DFT results

Ag$_6$MgF$_8$ (No. 148), hole-type charge carriers
functional: HSE06 + SOC
remark: The holes are so heavy that they may hop rather than move in bands, which the calculation assumes
highest power factor over relaxation time (300 K): 4.8 ×10¹⁰ W/(m K² s)
highest power factor over relaxation time (600 K): 4.7 ×10¹⁰ W/(m K² s)
highest power factor over relaxation time (900 K): 4.5 ×10¹⁰ W/(m K² s)

cubic rubidium nickel trifluoride
functional: r²SCAN+U
energy above hull: 0.0 meV/atom
density: 4.92 g/cm³
observed: RbNiF3 (6H, P63/mmc): density = 4.742 g/cm³ (single crystal, X-ray density, X-ray diffraction)

Pd$_2$As (No. 189)
functional: DFT (r2SCAN)
formation energy: -0.36 eV/atom

Cu$_3$Si (tricopper silicide) (No. 139)
functional: DFT (r2SCAN)
highest phonon energy: 38 meV

C40 tungsten silicide, hole-type charge carriers
functional: r²SCAN + SOC
remark: The undoped crystal's own electrons and holes change the coefficient by 10 μV/K or more up to 10¹⁹ per cm³ at 300 K, up to 10²⁰ at 600 K and up to 10²⁰ at 900 K, and the second set's often at heavier doping and lower temperature too. Those values, of which some even have their sign reversed, hang on the gap, and on giving electrons and holes the same relaxation time. HSE06 gives these bands a gap of 0.41 eV
Seebeck coefficient at 300 K (doping 1e+18 per cm³): 31 μV/K
Seebeck coefficient at 300 K (doping 1e+19 per cm³): 229 μV/K
Seebeck coefficient at 300 K (doping 1e+20 per cm³): 125 μV/K
Seebeck coefficient at 300 K (doping 1e+21 per cm³): 45 μV/K

SrNb6O16 (Amm2)
functional: DFT (r2SCAN)
remark: has imaginary modes; without LO-TO splitting
highest zone-center phonon: 872 cm-1

ScGaO$_3$ (No. 148), at 600 kelvin
functional: DFT (r2SCAN)
cubic forces at classical thermal displacements percent of harmonic: 20
four phonon percent of heat carrying phonons scattering: 9
tunnelling percent of conductivity: 16

W$_3$MoSe$_2$S$_6$ (No. 156), at 300 kelvin
functional: r²SCAN+rVV10
cubic forces at classical thermal displacements percent of harmonic: 12
four phonon percent of heat carrying phonons scattering: 3
tunnelling percent of conductivity: 0.00

SrCoN3 (C2/m), at 300 K
functional: DFT (r2SCAN)
frequency below which heat is carried (50%): 41 cm-1
frequency below which heat is carried (90%): 113 cm-1

Hf$_3$TiO$_8$ (No. 2)
functional: DFT (r2SCAN)
band edge's slope at 300 K (conduction edge at a fixed lattice): -0.23 meV/K
band edge's zero point shift (conduction edge at a fixed lattice): -436 meV
band edge's shift at 300 K (conduction edge at a fixed lattice): -475 meV

Fe$_7$Ir (No. 229)
functional: DFT (r2SCAN)
highest mode slope: 3.3 cm-1/GPa
highest mode Gruneisen parameter: 2.05
least Gruneisen parameter of modes from 50 cm-1: 1.0
bulk modulus: 193 GPa

FeSi-type RuSi (P213)
functional: DFT (r2SCAN)
largest shear thickness coupling k2: 2.4 %
largest clamped film e31f: 1.27 C/m²
largest harvesting figure: 3.6 GPa

Nb$_2$RuPtSn$_2$ (No. 122), at 600 kelvin
functional: DFT (r2SCAN)
median free path (heat carriers): 46 nm
median speed (heat carriers): 2.5 km/s
median lifetime (heat carriers): 16 ps

SmMnO3 (Pnma)
functional: r²SCAN+U
remark: 4f levels left out
energy above hull: 0.0 meV/atom
density: 7.12 g/cm³
net moment without 4f moments: 4 μB per formula unit

ScSe$_2$ (No. 12)
functional: DFT (r2SCAN)
rms displacement along one axis at 298 K (Sc): 0.093 Å
rms displacement along one axis at 298 K (Se): 0.092 Å

Al$_3$O$_3$N (No. 62), at 300 kelvin
functional: DFT (r2SCAN)
lattice thermal conductivity (a): 43 W/(m K)
lattice thermal conductivity (b): 39 W/(m K)
lattice thermal conductivity (c): 41 W/(m K)